Computed values

Compound; Case; Method; Remark; E_FS relative to isolated DB⁰ + H₂(g) + h⁺ at the In₀.₅Ga₀.₅As VBM [eV]
unsaturated Ga bond with As_2O back-bonds near the interface of Al₂O₃ on cation-terminated In₀.₅Ga₀.₅As(001); 0.5 Å into the In0.5Ga0.5As from interface 1, the upper cation-terminated (001) face of In0.5Ga0.5As against Al2O3, total charge +1, reaction: Ga-H + H in a bond of the channel → bare Ga + H2; HISS; "one path at one site in one model; the bonds that change differ from those named; the products have a lower arrangement; not checked against measurements"; -0.98